First-principles data

r2SCAN meta-GGA predicts that La2RuLi3 (R-3m) (on the lattice of La2RuZn3) has a resistivity times mean free path, ρλ (along c) of 19.34 10⁻¹⁶ Ω m².

r2SCAN meta-GGA gives tungsten indium silicide (W₂InSi₃) (No. 99) a resistivity times mean free path, ρλ (along c) of 303.3 10⁻¹⁶ Ω m².

r2SCAN meta-GGA gives Y3PSe2 (P-3m1) (on the lattice of Y3PS2) a resistivity times mean free path, ρλ (along c) of 13.01 10⁻¹⁶ Ω m².

r2SCAN meta-GGA predicts that tungsten nitride (WN) (No. 189) has a resistivity times mean free path, ρλ (along c) of 5.896 10⁻¹⁶ Ω m².

DFT (PBEsol) predicts that intermetallic Ba₂Mg (No. 139) (keeping the Ba₂Al lattice) has a resistivity times mean free path, ρλ (along c) of 25.32 10⁻¹⁶ Ω m².

r2SCAN meta-GGA predicts that intermetallic Mg₅In (No. 155) has a resistivity times mean free path, ρλ (along c) of 10.88 10⁻¹⁶ Ω m².

DFT (PBEsol) predicts that Y3PdAg2 (P-3m1) has a resistivity times mean free path, ρλ (along c) of 13.71 10⁻¹⁶ Ω m², a Poisson's ratio (Hill average) of 0.338, a longitudinal speed of sound in a polycrystal of 4.108 km/s, a transverse speed of sound in a polycrystal of 2.033 km/s and an elastic Debye temperature of 241.7 K.

DFT (PBEsol) predicts that platinum telluride (PtTe) (No. 131) has a resistivity times mean free path, ρλ (along c) of 64.03 10⁻¹⁶ Ω m².

r2SCAN meta-GGA predicts that CaAuZn3 (I4mm) has a resistivity times mean free path, ρλ (along c) of 13.95 10⁻¹⁶ Ω m².

r2SCAN meta-GGA gives calcium zinc gallium silicide (CaZn₂GaSi) (No. 119) (keeping the CaZn₂AlSi lattice) a resistivity times mean free path, ρλ (along c) of 122.0 10⁻¹⁶ Ω m².

r2SCAN meta-GGA gives ZrTaNbRu3 (P4mm) a resistivity times mean free path, ρλ (along c) of 7.695 10⁻¹⁶ Ω m².

r2SCAN meta-GGA predicts that rock-salt HfN (uniaxially strained by +1.6% along [111]) has a resistivity times mean free path, ρλ (along c) of 6.580 10⁻¹⁶ Ω m², an energy relative to the unstrained cell of 2.871 meV/atom and a uniaxial stress, positive in tension of 4.963 GPa.

DFT (PBEsol) predicts that intermetallic Hf₅In (No. 123) has a resistivity times mean free path, ρλ (along c) of 30.57 10⁻¹⁶ Ω m².

r2SCAN meta-GGA gives CaTiNbIr2 (I-4m2) a resistivity times mean free path, ρλ (along c) of 15.21 10⁻¹⁶ Ω m².

DFT (PBEsol) gives intermetallic Cu₂In (No. 160) (keeping the Ag₂In lattice) a resistivity times mean free path, ρλ (along c) of 9.847 10⁻¹⁶ Ω m².

DFT (PBEsol) predicts that intermetallic TaRu₂RhAl₂ (No. 99) (remark: doubtful) has a resistivity times mean free path, ρλ (along c) of 58.65 10⁻¹⁶ Ω m².

r2SCAN meta-GGA predicts that intermetallic Ca₂Rh₃Zn (No. 166) has a resistivity times mean free path, ρλ (along c) of 39.91 10⁻¹⁶ Ω m².

r2SCAN meta-GGA gives intermetallic BaLa₃Pd (No. 107) a resistivity times mean free path, ρλ (along c) of 22.50 10⁻¹⁶ Ω m².

DFT (PBEsol) gives intermetallic SrRu₂Ga₃ (No. 191) a resistivity times mean free path, ρλ (along c) of 9.664 10⁻¹⁶ Ω m², a Poisson's ratio (Hill average) of 0.314, a longitudinal speed of sound in a polycrystal of 4.811 km/s, a transverse speed of sound in a polycrystal of 2.507 km/s and an elastic Debye temperature of 318.9 K.

r2SCAN meta-GGA gives calcium titanium iridium germanide (CaTiIr₂Ge) (No. 119) a resistivity times mean free path, ρλ (along c) of 15.59 10⁻¹⁶ Ω m².

r2SCAN meta-GGA predicts that ScZr3Sn2 (P-4m2) has a resistivity times mean free path, ρλ (along c) of 38.48 10⁻¹⁶ Ω m².

DFT (PBEsol) predicts that hexagonal TaB₂ has a resistivity times mean free path, ρλ (along c) of 5.515 10⁻¹⁶ Ω m².

DFT (PBEsol) predicts that LaMo₂B₂N (No. 139) has a resistivity times mean free path, ρλ (along c) of 12.11 10⁻¹⁶ Ω m².

r2SCAN meta-GGA gives intermetallic CdZnSn (No. 186) (keeping the MgZnSn lattice) a resistivity times mean free path, ρλ (along c) of 14.07 10⁻¹⁶ Ω m².

r2SCAN meta-GGA predicts that lanthanum nickel copper silicide (LaNiCuSi₂) (No. 119) (keeping the ZrNiCuSi₂ lattice) has a resistivity times mean free path, ρλ (along c) of 10.38 10⁻¹⁶ Ω m².

r2SCAN meta-GGA gives intermetallic LuAu₂In₂ (No. 139) (keeping the LaAu₂In₂ lattice) a resistivity times mean free path, ρλ (along c) of 13.57 10⁻¹⁶ Ω m².

r2SCAN meta-GGA predicts that intermetallic ZrVAg (No. 129) has a resistivity times mean free path, ρλ (along c) of 19.12 10⁻¹⁶ Ω m².

DFT (PBEsol) predicts that intermetallic La₃Ga₂ (No. 139) has a resistivity times mean free path, ρλ (along c) of 24.07 10⁻¹⁶ Ω m².

DFT (PBEsol) gives intermetallic Pt₃Cu (No. 139) a resistivity times mean free path, ρλ (along c) of 9.517 10⁻¹⁶ Ω m² and an energy relative to the Cmmm structure of 40.28 meV/atom.

DFT (PBEsol) gives Mo₃AsP₂ (No. 187) (keeping the Ta₃AsP₂ lattice) a resistivity times mean free path, ρλ (along c) of 9.908 10⁻¹⁶ Ω m².

r2SCAN meta-GGA predicts that intermetallic Ca₂ZnY (No. 99) (remark: doubtful) has a resistivity times mean free path, ρλ (along c) of 15.26 10⁻¹⁶ Ω m².

r2SCAN meta-GGA gives Ti₂W₂GeSi (No. 99) a resistivity times mean free path, ρλ (along c) of 19.88 10⁻¹⁶ Ω m².